Simulation summary

Compound  Symmetry  Functional  V/N [Å³ per atom]
Ni3In2Sn  R32  GGA-PBEsol  17